Q: What does PBE give for HfZrO₄ [P2₁/m, No. 11] (biaxially strained by -1.5% in the (010) plane, cell otherwise fixed) (remark: doubtful: the differences between the cells may be largely numerical noise or rounding)?
A: The hole effective mass (harmonic mean over directions) is 1.206 m_0.